La2Re3O9 (space group P63/m) by HSE06 → net magnetization 0.00 μB per atom
Ca2AlVO6 (space group P21/c) by r2SCAN → net magnetization 0.00 μB per atom